DFT results

gaseous Rh(OAc), name: (acetato)rhodium by ωB97M-V//ωB97X-D3(BJ) (remark: a ground state's spin is unsure) → change in anion energy upon geometry optimization from the neutral structure -0.11 eV
gaseous Mo(MeCp)(CO), name: carbonyl(methylcyclopentadienyl)molybdenum by ωB97M-V//ωB97X-D3(BJ) (remark: a ground state's spin is unsure; spin-contaminated) → change in anion energy upon geometry optimization from the neutral structure -0.04 eV
gaseous MoMe(CO)2, name: dicarbonyl(methyl)molybdenum by ωB97M-V//ωB97X-D3(BJ) (remark: a ground state's spin is unsure) → change in anion energy upon geometry optimization from the neutral structure -0.35 eV
gaseous IrOCl, name: chlorooxoiridium by ωB97M-V//ωB97X-D3(BJ) (remark: a ground state's spin is unsure) → change in anion energy upon geometry optimization from the neutral structure -0.18 eV
gaseous ReO(NH2), name: amidooxorhenium by ωB97M-V//ωB97X-D3(BJ) (remark: a ground state's spin is unsure) → change in anion energy upon geometry optimization from the neutral structure -0.20 eV
gaseous Fe(dmbd)(CO)2, name: dicarbonyl(2,3-dimethylbutadiene)iron by ωB97M-V//ωB97X-D3(BJ) (remark: a ground state's spin is unsure; spin-contaminated) → change in anion energy upon geometry optimization from the neutral structure -0.38 eV
gaseous CoHF, name: fluorohydridocobalt by ωB97M-V//ωB97X-D3(BJ) → change in anion energy upon geometry optimization from the neutral structure -0.03 eV
gaseous NiFCl, name: chlorofluoronickel by ωB97M-V//ωB97X-D3(BJ) → change in anion energy upon geometry optimization from the neutral structure -0.09 eV
gaseous W(iPr)F5, name: pentafluoro(isopropyl)tungsten by ωB97M-V//ωB97X-D3(BJ) → change in anion energy upon geometry optimization from the neutral structure -0.53 eV
gaseous CoH(CO), name: carbonylhydridocobalt by ωB97M-V//ωB97X-D3(BJ) (remark: spin-contaminated) → change in anion energy upon geometry optimization from the neutral structure -0.24 eV
gaseous Mo(NtBu)(NMe2), name: (tert-butylimido)(dimethylamido)molybdenum by ωB97M-V//ωB97X-D3(BJ) → change in anion energy upon geometry optimization from the neutral structure -0.06 eV
gaseous NHF, name: fluorohydridonitrogen by ωB97M-V//ωB97X-D3(BJ) → adiabatic minus vertical energy of the anion (relaxed anion is a loose complex of fragments) -0.62 eV